{"compound": "diamond-cubic Ge", "space_group": "Fd-3m", "system": "Er on Ge's site", "method": "hybrid DFT (HSE06)", "distance from the Er atom to its nearest neighbour, Ge (charge +1) [Å]": 2.70, "displacement of the Er atom from the lattice site (charge +1) [Å]": 1.07, "distance from the Er atom to its nearest neighbour, Ge (charge -1) [Å]": 2.79, "displacement of the Er atom from the lattice site (charge -1) [Å]": 1.13}